Calculated properties

BaSiF$_6$ (Fm$\bar{3}$m) was studied in DFT-HSE06, where its electronic part of the relative permittivity (ε$_{el}$) equals 1.72, its index of refraction equals 1.31, its Δn equals 0.000, its sub-gap reflectivity R equals 0.018 and its electronic part of the polarisability (α$_{el}$) equals 7.27 Å³ per formula unit.
Experiment gives V2O5 (Pmmn) an electronic permittivity of 4 and a refractive index of 2.42. Within r²SCAN and r²SCAN+rVV10, α-V2O5 (Pmmn) is found to have an electronic part of the relative permittivity (ε$_{el}$) of 5.27, an ionic dielectric constant of 12.9, an index of refraction of 2.29, a Δn of 0.508, a sub-gap reflectivity R of 0.154 and an electronic part of the polarisability (α$_{el}$) of 12.1 Å³ per formula unit.